| Compound | Symmetry | Case | Method | Remark | Formation energy [eV atom⁻¹] | lab value |
|---|---|---|---|---|---|---|
| TaNb2N3 | Cmcm | ordered, space group Cmcm, 33% unlike pairs | MACE-MPA-0 (machine-learned potential) | - | -1.11 | - |
| rock-salt SnS | Fm-3m | - | DFT (LDA) | - | -0.53 | SnS (Pnma): formation enthalpy -100 kJ/mol (298 K) |
| ordered Na0.5Li0.5TaO3 | Amm2 | - | MACE-MPA-0 (machine-learned potential) | - | -2.79 | - |
| Ga13Ge2 | R-3m | - | DFT-PBE | - | 0.06 | - |
| ordered Mg0.5Zn0.5Te | R-3m | - | DFT-PBE | doubtful: it includes the strain energy of another functional's geometry | -0.45 | - |
| Cd4Hg2SSe5 | P3m1 | - | DFT-PBE | - | -0.49 | - |
| niobium dioxide | I41/amd | - | SCAN | doubtful: it includes the strain energy of another functional's geometry | -2.62 | NbO2 (I41/a): formation enthalpy -812 kJ/mol (298 K) |
| NaLaPt10 | P6/mmm | - | DFT-PBE | doubtful: it includes the strain energy of another functional's geometry | -0.43 | - |
| PdCuAl4 | P4/mmm | - | DFT-PBE | - | -0.26 | - |
| PbMgSSe | P3m1 | - | PBE+D3(BJ) | - | -0.79 | - |
| half-Heusler MgPtSb | F-43m | - | DFT-PBE | - | -0.71 | - |
| CaTiO2Te | P3m1 | - | DFT-PBE | - | -2.26 | - |
| ordered Hf0.5Zr0.25Ti0.25O2 | Pmm2 | - | MACE-MPA-0 (machine-learned potential) | - | -3.44 | - |
| NiZnNI | R3m | - | DFT-PBE | - | 0.45 | - |
| PbGe4Si7 | Cm | - | DFT (LDA) | doubtful: it includes the strain energy of another functional's geometry | 0.12 | - |
| Sc2InAlN4 | P4/mmm | - | DFT-PBE | - | -1.04 | - |